Simulation summary

Task: estimate the PBEsol with a finer k-mesh on r2SCAN+rVV10 geometries result for an orthorhombic (Pca2_1) Hf0.5Zr0.5O2(001) ferroelectric capacitor with Mo(110) electrodes at zero bias (8 cation planes thick, ordered alloy, bcc Mo strained to fit the film, abrupt single-domain model, polarization counted from cubic fluorite, with Ru in place of the metal of the electrode's first plane at its top interface, polarized toward the top interface) (remark: the same calculation in HSE06 missed its lab check; an electrode reconstructed).
Answer: Φ_n (P pointing away from the interface) 1.46 eV, E_C − E_F at the interface that the polarisation points towards 2.29 eV, E_F − E_V at the interface that the polarisation points away from 2.60 eV and hole barrier Φ_h at the interface with positive bound polarization charge 1.77 eV

Q: What does PBEsol with a finer k-mesh on r2SCAN+rVV10 geometries give for a slab of Pca2_1 Hf0.5Zr0.5O2(111) in contact on both sides with the (111) surface of short-circuited platinum electrodes (6 cation planes thick, ordered alloy, fcc Pt strained to fit the film, abrupt single-domain model, polarization counted from cubic fluorite, with 1/2 O added for each outermost cation at its top interface, polarized toward the top interface) (remark: the same calculation in HSE06 missed its lab check; an electrode reconstructed; the film became distorted at an interface)?
A: The Φ_n (P pointing away from the interface) is 2.33 eV, the E_C − E_F at the interface that the polarisation points towards is 3.17 eV, the E_F − E_V at the interface that the polarisation points away from is 1.75 eV and the hole barrier Φ_h at the interface with positive bound polarization charge is 0.90 eV.

Task: estimate the spin-polarized r2SCAN+rVV10 on geometries relaxed without spin result for an orthorhombic (Pca2_1) ZrO2(001) ferroelectric capacitor with Ti(0001) electrodes at zero bias (8 cation planes thick, hcp Ti strained to fit the film, abrupt single-domain model, polarization counted from cubic fluorite) (remark: the same calculation in HSE06 missed its lab check; the film became distorted at an interface).
Answer: Φ_n (P pointing away from the interface) 0.76 eV and E_C − E_F at the interface that the polarisation points towards 0.45 eV

Task: estimate the PBEsol with a finer k-mesh on r2SCAN+rVV10 geometries result for a parallel-plate capacitor of wurtzite-type Ga0.67Sc0.33N(0001) with both Ir(111) plates grounded (8 cation planes thick, ordered alloy with zigzag chains of the rarer cation, fcc Ir strained to fit the film, abrupt single-domain model) (remark: the same calculation in HSE06 missed its lab check).
Answer: Φ_n (P pointing away from the interface) 1.48 eV, E_C − E_F at the interface that the polarisation points towards 1.98 eV, E_F − E_V at the interface that the polarisation points away from 1.58 eV and hole barrier Φ_h at the interface with positive bound polarization charge 1.08 eV